Calculated properties

[r²SCAN] W adatom on the Si/W-terminated (103) surface of C11b WSi₂, ideal bulk-truncated surface (remark: not checked against measurements; its lowest form is W on Si's site plus Si adatom; a lower path may exist; may not be converged with the cell's size; this ideal face wouldn't be stable in equilibrium): Vineyard prefactor for hopping across [010] = 13 THz, imaginary frequency of the transition state across [010] (absolute value) = 2.2 THz